First-principles data

- monoclinic HfO2 [P2_1/c], Sr-for-Hf substitution, total magnetic moment 0 μB for q = 0 and 1 μB for q = -1, metastable configuration at q = -1: HISS (remark: one charge is never the lowest (negative U); this method missed its lab check) transition level above valence band (0/-1) 2.25 eV, transition level below conduction band (0/-1) 4.32 eV
- 3C-SiC [F-43m], H–O defect pair (H_{i}–O_{C}), lowest-energy configuration for each charge state: r2SCAN meta-GGA (remark: the pair may not be bound; one charge would lose its carrier to a band; not checked against measurements) transition level above valence band (+3/+1) -0.03 eV, pressure coefficient of the transition level's height above the valence band (+3/+1) 7 meV/GPa, pressure coefficient of the transition level's depth below the conduction band (+3/+1) -10 meV/GPa